Calculated properties

rMS-RPBEl predicts that the (11-20) surface of BaPtAl2 (R3m) (8.7 Å film) (remark: doubtful: it includes the strain energy of another functional's geometry) has a surface energy γ of 0.78 J/m2.
PBEsol gives HfNbNiSi2 (C2/m) a lowest optical phonon frequency at Γ (imaginary shown as negative) of 97.78 cm⁻¹.
PBEsol predicts that La8SiGe5 (I-4) has a N(E) within ~0.4 eV of E_F of 0.621 states/eV per atom.
TM gives ordered W0.8Mo0.2 (I4/m) a N(E) within ~0.4 eV of E_F of 0.505 states/eV per atom.
HSE06 gives BrF2KPb (Cmcm) a calculated E_g^dir of 5.264 eV.
PBEsol predicts that AuPdSb2Sn6 (100) (C2) (film thickness 11.6 Å) (remark: doubtful: the cells may differ in a second way, such as a distortion that only some of them made, so their differences needn't come from the stated change) has an electron work function of 4.19 eV.
HSE06 predicts that the Nb_Ta defect in CuGaTa4 (P4/mcc) (1 out of 16) has a N(E) within ~0.4 eV of E_F of 0.568 states/eV per atom.
HSE06 predicts that MgZn3Bi2Sb2N8 (P1) has a mean Zn–neighbor distance (4 nearest neighbors) of 2.094 angstrom.
r2SCAN gives GeNi2Sr (R-3m) a lattice parameter a of 4.096 angstrom, a c of 15.72 angstrom, a density ρ of 6.057 g/cc, an average nearest-neighbor distance of 2.530 angstrom and a shortest interatomic contact of 2.388 angstrom.
HSE06 gives Cr4N (Fdd2) a N(E) within ~0.2 eV of E_F of 0.538 states/eV per atom.
HISS gives the (010) surface of SrO2 (C2/c) (7.6 Å film) a calculated energy band gap of 4.15 eV.
HSE06 predicts that the (11-20) surface of BaSrMgPd (R3m) (6.9 Å film) (remark: doubtful: it includes the strain energy of another functional's geometry) has a surface energy γ of 0.49 J/m2.